1. (0 0 1)-oriented NdMn2Si2 surface in I4/mmm: DFT-r2SCAN surface energy 1.60 J/m²
2. (2 1 1)-oriented ErPd2Ge surface in Pnma: DFT-r2SCAN surface energy 1.36 J/m²
3. (1 1 0)-oriented N2SeS2O2 surface in C2/c: r²SCAN+rVV10 surface energy 0.17 J/m²
4. Tl24Hg7CdBr40 in I-4m2, (110) surface: DFT-r2SCAN surface energy 0.13 J/m²